| Formula | Space group | System | Method | Result | experimental value |
|---|---|---|---|---|---|
| CoTa2F12·2H2O | P-1 | - | r2SCAN+rVV10 | theoretical density 4.75 g/cm^3; decomposition energy ΔE_d (compound minus competing phases) 4 meV atom⁻¹; energy of cohesion 4.91 eV/atom | - |
| Y2MgNiO6 | P2_1/m, #11 | (121) face | r2SCAN+U | H adsorption energy at an anion site -2.76 eV | - |
| Th2Rh12As7 | P-3 | (10-10) surface | r2SCAN | surface energy σ 1.4 J m-2 | - |
| Lu2Co2Ga | Immm, #71 | - | PBEsol | total magnetic moment per atom 0.0 Bohr magnetons per atom | - |
| W10Se19 | Imm2 | - | r2SCAN+rVV10 | heat of formation -0.5 eV/atom | - |
| SiC | Pa-3, #205 | (211) face | r2SCAN | electron work function 4.8 eV | SiC (alpha, P63mc): work function 4.6 eV (300 K) |
| Pt4Sn | P4/m, #83 | - | PBEsol | total magnetic moment per atom 0.0 Bohr magnetons per atom | - |
| ScAl3N4 | Cm, #8 | (11-1) face | r2SCAN | surface energy σ 1.9 J m-2 | - |